First-principles data

## (100) ordered TlBr0.8I0.2 surface in C2/m, film thickness 6.8 Å
r2SCAN meta-GGA results
electron affinity: 3.03 eV